Crystal	System	Theory	Remark	Distance from the Sb atom to its nearest neighbour, C (charge +1) [Å]	Displacement of the Sb atom from the lattice site (charge +1) [Å]	Distance from the Sb atom to its nearest neighbour, C (charge 0) [Å]	Displacement of the Sb atom from the lattice site (charge 0) [Å]
cubic diamond (carbon)	antimony substitutional ($\mathrm{Sb_{C}}$)	DD-RSH-CAM	this charge state isn't settled	1.86	0.01	1.87	0.00